## Sc₃As₂Te (space group #194)
PBEsol results
density of states within about 0.4 eV of the Fermi level: 0.289 states/eV per atom

## Au₂Ga₂Sb (space group #194)
r2SCAN+SOC results
formation energy: -0.15 eV/atom

## TiAu₂Al(110) slab (space group #225), 6.8-Å-thick slab
HSE06 results
work function: 4.54 eV

## In₄Se₃S, Ga on the In site (GaIn) (site 1 of 4) in a sheet, Ga doping level: 6.25%
r2SCAN results
electron affinity: 4.30 eV